Simulation summary

Fe2Co2Ni (space group R3m), (11-20) surface, 4.9 Å film by AM05 (remark: doubtful: it includes the strain energy of another functional's geometry) -> γ_surf 3.1 J/m^2
Ge4SeTe3 (0 1 0) (space group P2/c), 16.5 Å film by r2SCAN -> calculated min. direct gap 0.593 eV
Ta2VMoC2 (space group P3m1), Zr substituting for V, 1 in 4 by N12 (remark: doubtful: the average over energy may be far from the value at the Fermi level itself, and can even change the other way) -> electronic DOS in a window of about ±0.4 eV centered on the Fermi energy 0.445 states/eV per atom
Mg2SiO4 (space group Fd-3m), magnesium-site bismuth, 6.25% Bi by r2SCAN -> total spin moment per cell 1 μ_B, largest single-site spin moment (m_max) 0.166 μ_B
V4MoMn5 (1 1 0) (space group P4/mmm), 8.1 Å film by HSE06 (remark: doubtful: it includes the strain energy of another functional's geometry) -> γ_surf 3.6 J/m^2
Sn2SSe3 (space group P-1) by r²SCAN+D3(BJ) -> V/N 26 Å³ per atom
Ca2Zn3 (space group P4/mbm) by r2SCAN (remark: doubtful) -> electronic DOS in a window of about ±0.2 eV centered on the Fermi energy 0.604 states/eV per atom
HfTi3Pd2 (1 1 0) (space group P4mm), 8.8 Å film by PBEsol -> electronic DOS in a window of about ±0.2 eV centered on the Fermi energy 1.284 states/eV per atom
Pt7Cu5 (space group C2/m) by PBEsol -> θ_D from elastic constants 281.1 K
Rb2AgPS4 (space group P-1) by PET-OMAD-S (machine-learned potential) -> heat of formation -0.8 eV per atom
Y3Au2Ga (space group P4/mmm) by PBEsol -> electronic DOS in a window of about ±0.4 eV centered on the Fermi energy 0.662 states/eV per atom
Ni2B (space group I4/mcm), Sc substituting for Ni, 1 in 16 by PBEsol -> energy of substitution -0.1 eV